First-principles data

Compound & Symmetry & Method & Remark & Total magnetic moment per atom [μ_B/atom] \\
\hline
ThCu₂Ba₂S₅ & C2/m & r²SCANh & - & 0.0 \\
Mo₂ErSi₂C & P4/mmm & DFT (r2SCAN) & 4f moments left out & 0.0 \\
Tl₂Na & Fd3̄m & DFT (r2SCAN) & - & 0.0 \\
Ni5SnSiP3 & Cmc21 & DFT (r2SCAN) & - & 0.0 \\
LaLiSiS₄ & Ama2 & DFT (r2SCAN) & - & 0.0 \\
ThCa₂I₆ & P3m1 & r²SCAN+rVV10 & - & 0.0 \\
Al₂La₆As₇ & R3̄ & DFT (r2SCAN) & - & 0.0 \\
Al₂Se₃ & Cmc2₁ & HSEsol & - & 0.0 \\
SnMnCs₂S₄ & I4̄ & DFT (PBE) & - & 0.0 \\
CoV₂B₆ & R3̄m & DFT (PBE) & - & 0.0 \\
CaFeO(PO4) & C2/c & hybrid DFT (HSE06) & - & 0.0 \\
ZrBr & R3m & DFT (PBE) & - & 0.0 \\
NaCu6As3 & P31m & DFT (r2SCAN) & - & 0.0 \\
V₇K₄SbO₂₀ & Pm & r²SCAN+U & - & 0.0 \\
LiOCN & R3m & r²SCAN+rVV10 & - & 0.0 \\
PtGdSi₂ & Cmcm & DFT (r2SCAN) & - & 0.0 \\
Cl₂·H₂O & P2₁ & r²SCAN+D4 & - & 0.0 \\
FeCs₃F₆ & Fm3̄m & r²SCAN+U & - & 0.0 \\
MnCsO₂ & I4̄2d & r²SCAN+U & - & 1.0 \\
ErBrF₂ & P4₂/mnm & DFT (r2SCAN) & 4f moments left out & 0.0 \\
AuKSe₂ & P4/mbm & DFT (PBE) & - & 0.0 \\
InSiSe₃ & P2₁/c & r²SCAN+rVV10 & - & 0.0 \\
RhNiP & Pnma & DFT (r2SCAN) & - & 0.0 \\
ZnFe₆MnC & I4̄m2 & DFT (r2SCAN) & - & 2.0 \\
Cs₂SeF₆ & Fm3̄m & DFT (r2SCAN) & - & 0.0 \\
BeNi₃Ho₅ & C2/m & DFT (r2SCAN) & 4f moments left out & 0.1 \\
TaInS₃I & Pca2₁ & r²SCAN+rVV10 & the magnetic order is undecided & 0.1 \\
Co3MnS8 & R-3 & DFT (r2SCAN) & - & 0.7 \\
Pd₄Na₂GeSb & Pmn2₁ & DFT (r2SCAN) & - & 0.0 \\
SnRhTa & P6̄2c & DFT (r2SCAN) & - & 0.0 \\
Mn₃Ba₂As₃F & R3̄m & r²SCAN+rVV10 & - & 0.0 \\
RbBa2(N3)5 & P2/c & DFT (r2SCAN) & - & 0.0 \\